According to rSCAN, Li2CuAgO4 (Pmm2, #25) (remark: doubtful: it includes the strain energy of another functional's geometry) has an energy of mixing ΔE_mix (reference states: Cu3AgO4 and Li3AgO4, both in space group Pmmm) of -51.31 meV/atom.